Computed values

Compound & Symmetry & System & Functional & Remark & Result \\
\hline
hexagonal Nb$_2$V$_3$N$_5$ & P$\bar{6}$m2 & - & GGA-PBEsol & - & average DOS within approximately ±0.2 eV of the Fermi level 0.174 states/eV per atom \\
TiCu5 & F-43m & +1.5% uniaxial strain along [110] & r²SCAN & - & average DOS within approximately ±0.2 eV of the Fermi level 0.668 states/eV per atom; E$_{strained}$ − E$_{unstrained}$ 1.655 meV per atom; σ$_{uniaxial}$ (tensile > 0) 2.744 GPa \\
tetragonal LaRuCrSi$_2$ & I$\bar{4}$m2 & - & TPSS & - & average DOS within approximately ±0.2 eV of the Fermi level 0.498 states/eV per atom; electron spin polarization in an energy window around E$_F$ 11.72 %; largest atomic spin magnetic moment 2.466 μB \\
Cd4ZnSe5 & R-3m & - & GGA-PBEsol & - & average DOS within approximately ±0.2 eV of the Fermi level 0.309 states/eV per atom \\
tetragonal MnCr$_3$Ga$_4$ & P4/mmm & - & GGA-PBEsol & - & average DOS within approximately ±0.2 eV of the Fermi level 0.651 states/eV per atom; electron spin polarization in an energy window around E$_F$ -48.84 %; Hill shear modulus 43.12 GPa; isotropic Young's modulus in the Voigt–Reuss–Hill (VRH) scheme 117.5 GPa; elastic tensor component C$_{11}$ 159.6 GPa; elastic tensor component C$_{12}$ 149.1 GPa \\
CoNiSi2 & Pmc21 & +0.5% biaxial strain in the (001) plane & r2SCAN+rVV10 & - & average DOS within approximately ±0.2 eV of the Fermi level 0.312 states/eV per atom \\
cubic Ti$_3$PbO & Pm$\bar{3}$m & keeping the Ti$_3$SnO lattice & AM05 & - & average DOS within approximately ±0.2 eV of the Fermi level 1.310 states/eV per atom; electron spin polarization in an energy window around E$_F$ -7.94 %; largest atomic spin magnetic moment 0.485 μB \\
tetragonal FePdAl$_2$ & P4/mmm & keeping the FeNiAl$_2$ lattice & HSE & - & average DOS within approximately ±0.2 eV of the Fermi level 0.156 states/eV per atom; Fermi-surface average of v$_F$ 8.441 10⁵ m/s \\
Pt5Li4 & I4/mmm & - & r²SCAN & - & average DOS within approximately ±0.2 eV of the Fermi level 0.529 states/eV per atom \\
hexagonal ordered Nb$_2$In$_{0.5}$Ga$_{0.5}$C & P$\bar{6}$m2 & biaxial ε$_∥$ = -1.6%, (0001) plane & optB88-vdW & - & average DOS within approximately ±0.2 eV of the Fermi level 0.448 states/eV per atom \\
trigonal TaSiGe & P3$_1$12 & uniaxial strain ∥ [0001]: -1.6% & HSE & - & average DOS within approximately ±0.2 eV of the Fermi level 0.276 states/eV per atom; E$_{strained}$ − E$_{unstrained}$ 5.725 meV per atom; σ$_{uniaxial}$ (tensile > 0) -7.747 GPa \\
hexagonal RuSi & P6$_3$/mmc & - & r²SCAN & - & average DOS within approximately ±0.2 eV of the Fermi level 0.486 states/eV per atom; relative energy E$_{rel}$ (reference: P4/nmm structure) 77.50 meV per atom \\
tetragonal FeCo$_2$Ni & I$\bar{4}$m2 & biaxial ε$_∥$ = +1.6%, (001) plane & LDA & - & average DOS within approximately ±0.2 eV of the Fermi level 0.941 states/eV per atom; Fermi-surface average of v$_F$ 2.871 10⁵ m/s; electron spin polarization in an energy window around E$_F$ -31.22 %; largest atomic spin magnetic moment 2.486 μB; magnetocrystalline anisotropy energy (MAE, easy axis positive) 0.011 meV per atom; magnetocrystalline anisotropy energy density (positive for an easy axis) 0.177 MJ/m³ \\
tetragonal PdCu$_2$Al & P4/mmm & - & r²SCAN & - & average DOS within approximately ±0.2 eV of the Fermi level 0.388 states/eV per atom; Fermi-surface average of v$_F$ 6.930 10⁵ m/s; Hill shear modulus 55.24 GPa; isotropic Young's modulus in the Voigt–Reuss–Hill (VRH) scheme 148.7 GPa; elastic tensor component C$_{11}$ 201.0 GPa; elastic tensor component C$_{12}$ 163.9 GPa \\
hexagonal Sc$_3$CoIn & P6$_3$/mmc & - & r²SCAN & - & average DOS within approximately ±0.2 eV of the Fermi level 0.878 states/eV per atom \\
orthorhombic VHf$_2$TaSi$_4$ & Pmmm & P = 12 GPa & WC & - & average DOS within approximately ±0.2 eV of the Fermi level 0.473 states/eV per atom \\
tetragonal F & I4/mmm & - & optB88-vdW & - & average DOS within approximately ±0.2 eV of the Fermi level 0.586 states/eV per atom; Fermi-surface average of v$_F$ 6.434 10⁵ m/s \\
tetragonal Fe$_5$Pt$_3$ & I4/mmm & keeping the Fe$_5$Co$_3$ lattice & r²SCAN & - & average DOS within approximately ±0.2 eV of the Fermi level 0.948 states/eV per atom; electron spin polarization in an energy window around E$_F$ -75.66 %; elastic tensor component C$_{11}$ 551.4 GPa; elastic tensor component C$_{12}$ 229.8 GPa; elastic tensor component C$_{13}$ 477.1 GPa; elastic tensor component C$_{33}$ 326.7 GPa \\
PdCu & R-3m & - & r²SCAN & - & average DOS within approximately ±0.2 eV of the Fermi level 0.443 states/eV per atom; Fermi-surface average of v$_F$ 6.589 10⁵ m/s; energy per atom referenced to the CsCl-type structure 38.81 meV per atom \\
hexagonal YSnGe & P6$_3$/mmc & - & LDA & doubtful & average DOS within approximately ±0.2 eV of the Fermi level 0.509 states/eV per atom \\
Ti6NiAl & Pm-3 & +0.5% biaxial strain in the (001) plane & HSE & - & average DOS within approximately ±0.2 eV of the Fermi level 0.766 states/eV per atom; E$_{strained}$ − E$_{unstrained}$ 0.524 meV per atom; average in-plane stress (tensile positive) 1.076 GPa \\
trigonal K$_2$AlF$_6$ & P$\bar{3}$m1 & P = 5 GPa & LAK & - & average DOS within approximately ±0.2 eV of the Fermi level 1.345 states/eV per atom \\
rhombohedral TiIn$_2$AlO$_6$ & R3 & biaxial ε$_∥$ = +2%, (0001) plane & r²SCAN & - & average DOS within approximately ±0.2 eV of the Fermi level 0.411 states/eV per atom; electron spin polarization in an energy window around E$_F$ 92.17 %; largest atomic spin magnetic moment 0.732 μB; E$_{strained}$ − E$_{unstrained}$ 9.812 meV per atom; average in-plane stress (tensile positive) 7.496 GPa \\
monoclinic Nb$_2$NiPt & P2/m & (001) biaxial strain, ε$_∥$ = +1.5%, ε$_⊥$ = 0 & GGA-PBEsol & - & average DOS within approximately ±0.2 eV of the Fermi level 0.987 states/eV per atom; E$_{strained}$ − E$_{unstrained}$ 9.959 meV per atom; average in-plane stress (tensile positive) 7.362 GPa \\